Computed values

Q: What does r2SCAN meta-GGA give for a (20-21)-oriented surface of MnPdSi (P-62m) (MnSi termination above MnPd<sub>2</sub>Si and, on the other side, Pd termination above MnSi)?
A: The mean E<sub>surf</sub> is 1.51 J/m² and the mean direction-averaged surface stress (tensile positive) is 1.7 N/m.

Task: estimate the r2SCAN meta-GGA result for a (10-13)-oriented surface of BiPtTeO<sub>6</sub> (P-31c) (O termination above Bi, PtO<sub>2</sub> and O and, on the other side, O termination above PtO<sub>2</sub> and O).
Answer: mean E<sub>surf</sub> 0.39 J/m² and mean direction-averaged surface stress (tensile positive) 1.2 N/m

Q: What does r2SCAN meta-GGA give for a (211)-oriented surface of Sr<sub>6</sub>Al<sub>7</sub>O<sub>16</sub> (I-43d) (half a layer of O termination above O and SrO<sub>2</sub> and, on the other side, half a layer of O termination above O and Sr)?
A: The mean E<sub>surf</sub> is 1.19 J/m² and the mean direction-averaged surface stress (tensile positive) is 0.2 N/m.

Q: What does r2SCAN meta-GGA give for a (100)-oriented surface of Pt<sub>4</sub>AlSi<sub>3</sub> (Pm) (half a layer of Si termination above Si and 2 Pt and, on the other side, half a layer of Si termination above 2 Pt)?
A: The mean E<sub>surf</sub> is 1.85 J/m² and the mean direction-averaged surface stress (tensile positive) is 2.4 N/m.

Task: estimate the r2SCAN meta-GGA result for the (001) surface of Mg5AgIn4 (P4/mmm) (ending in Mg over In, Mg and Ag and, on the other side, ending in In over Mg, In, Mg, In, Mg and Ag).
Answer: mean E<sub>surf</sub> 0.78 J/m² and mean direction-averaged surface stress (tensile positive) 0.6 N/m

Task: estimate the r2SCAN meta-GGA result for a (110)-oriented surface of NiRhBO<sub>5</sub> (Cc) (O termination above B, O and NiO and, on the other side, Ni termination above O).
Answer: mean E<sub>surf</sub> 0.52 J/m² and mean direction-averaged surface stress (tensile positive) -1.1 N/m

Q: What does r2SCAN+rVV10 give for a (101)-oriented surface of Ba<sub>7</sub>Bi<sub>3</sub>O<sub>2</sub> (I4/mmm) (BaO termination above Ba and, on the other side, Ba termination above Bi)?
A: The mean E<sub>surf</sub> is 0.55 J/m² and the mean direction-averaged surface stress (tensile positive) is 0.7 N/m.

Q: What does r2SCAN meta-GGA give for a (010)-oriented surface of Ba<sub>4</sub>Nb<sub>14</sub>O<sub>23</sub> (Cmmm) (Nb<sub>4</sub>O<sub>5</sub> termination above Nb<sub>4</sub>O<sub>5</sub> and, on the other side, Ba<sub>2</sub>NbO<sub>4</sub> termination above Nb<sub>4</sub>O<sub>5</sub> and Ba<sub>2</sub>NbO<sub>4</sub>)?
A: The mean E<sub>surf</sub> is 1.18 J/m² and the mean direction-averaged surface stress (tensile positive) is 2.6 N/m.